GaBIn2P4 (P-4m2, #115) (periodic 1/1 multilayer) was studied in DFT (LDA), where its calculated band gap equals 0.3 eV. Within HSE06@PBE, ordered Ga0.75Al0.25As (Amm2, #38) is found to have a calculated band gap of 1.5 eV. As measured, Ga0.75Al0.25As (alloy, F-43m) has a band gap of 1.81 eV (film, 300 K, direct, reflectivity). Within r2SCAN+SOC, TaWSi2C4 (I-4, #82) (periodic 1/1 multilayer) is found to have a calculated band gap of 0.0 eV. Within PBE+D3(BJ), BaZnNF (P4/nmm, #129) is found to have a calculated band gap of 1.5 eV.